{"compound": "PtRh3Mn4", "space_group": "I4/mmm, #139", "method": "r2SCAN meta-GGA", "bulk modulus [GPa]": 162}
{"compound": "Ba2TiSiO6", "space_group": "P-3m1", "method": "r2SCAN meta-GGA", "magnetic moment [μB per atom]": 0.00}
{"compound": "CaZrSe3", "space_group": "C2/m", "method": "r2SCAN meta-GGA", "volume [Å³ per atom]": 28.2}
{"compound": "CoBaN", "space_group": "Cmcm, #63", "method": "r2SCAN meta-GGA", "largest atomic moment [μB]": 1.42, "magnetisation [T]": 0.00, "size of the spin polarisation at Fermi level [%]": 0.00}
{"compound": "In2CuGeO6", "space_group": "Pnma, #62", "method": "r2SCAN meta-GGA", "largest atomic moment [μB]": 0.65, "magnetisation [T]": 0.00, "lead of parallel spins over the best other order [meV per magnetic atom]": -4}
{"compound": "CrVPO4N", "space_group": "C2, #5", "method": "r2SCAN meta-GGA", "formation energy [eV per atom]": -2.04}
{"compound": "Sc2NiO4", "space_group": "P-1, #2", "method": "r²SCAN+U", "formation energy [eV per atom]": -3.10}
{"compound": "AlInSe3", "space_group": "P61, #169", "method": "r²SCAN+rVV10", "volume [Å³ per atom]": 26.5}
{"compound": "Al2FeGe", "space_group": "Amm2, #38", "method": "r2SCAN meta-GGA", "magnetic moment [μB per atom]": 0.00}
{"compound": "InMgSi", "space_group": "Pnma, #62", "method": "r2SCAN meta-GGA", "volume [Å³ per atom]": 21.2}
{"compound": "PdNi3Sb3", "space_group": "C2/c, #15", "method": "r²SCAN+rVV10", "formation energy [eV per atom]": -0.22}
{"compound": "Ga2SrO3Cl2", "space_group": "P-3, #147", "method": "r²SCANh", "magnetic moment [μB per atom]": 0.00}
{"compound": "FeNb2", "space_group": "Imma, #74", "system": "double counting: fixed, bands: pbesol, kelvin: 600", "method": "PBEsol+DMFT at 600 K with a fixed double counting", "magnetic ions' share of the states at the poorer edge of the gap by DMFT, taken as 0 if there is no gap or a wide band sets it [%]": 0.00}
{"compound": "Mn2Ti4Y", "space_group": "I4/mmm, #139", "method": "r2SCAN meta-GGA", "formation energy [eV per atom]": 0.02}
{"compound": "PdCoV", "space_group": "I4mm, #107", "method": "r2SCAN meta-GGA", "bulk modulus [GPa]": 178}
{"compound": "SnHfSrS5", "space_group": "P21/m, #11", "method": "r2SCAN meta-GGA", "volume [Å³ per atom]": 23.9}
{"compound": "MnGeTeO6", "space_group": "P321, #150", "method": "r²SCAN+U+rVV10", "magnetic moment [μB per atom]": 0.00}
{"compound": "Al34Fe16Re", "space_group": "I4/m, #87", "method": "r2SCAN meta-GGA", "magnetic moment [μB per atom]": 0.00}
{"compound": "Cs8AuTl6In5", "space_group": "R-3", "method": "r²SCAN+rVV10", "formation energy [eV per atom]": -0.27}
{"compound": "Zn2In2Se5", "space_group": "C2", "method": "r²SCAN+rVV10", "density [g/cm³]": 5.39, "energy above competing phases [meV/atom]": 3, "cohesive energy [eV/atom]": 3.22}
{"compound": "Co2Si3", "space_group": "P-3m1, #164", "method": "r2SCAN meta-GGA", "formation energy [eV per atom]": -0.37}
{"compound": "Fe5TaC", "space_group": "P4/mmm, #123", "method": "r2SCAN meta-GGA", "magnetisation μ0M in r2SCAN [T]": 1.80}
{"compound": "AuMn3", "space_group": "Fm-3m, #225", "method": "r2SCAN meta-GGA", "density [g/cm³]": 9.53, "cohesive energy [eV/atom]": 3.44, "states at Fermi level [per eV per atom]": 0.572}
{"compound": "SnSi6", "space_group": "P-1, #2", "method": "r2SCAN meta-GGA", "volume [Å³ per atom]": 21.9}